Simulation summary

C_Si–F complex near the interface between SiO₂ and the polar faces of 4H-SiC, d = 5.8 Å into 4H-SiC, interface 1: SiO₂/Si-face 4H-SiC(0001); TASK (remark: one site in one model; a metastable level in HSE06; includes a wider rearrangement of the stack; the same calculation in HSE06 missed its lab check); (+3/+2) charge transition level above the VBM of 4H-SiC: 0.86 eV; (+2/+1) charge transition level above the VBM of 4H-SiC: 0.47 eV